DFT results

According to PBEsol, ordered Cd0.25Zn0.75S0.75Te0.25 (P3m1) has a volume of 23 Å³/atom.